ThAgSn2(114) surface (I4/mmm, No. 139) by DFT (r2SCAN) => surface energy 1.0 J m-2
CdGaPS (R3m, No. 160) by r²SCAN+rVV10 => magnetic moment per atom 0.0 μ_B/atom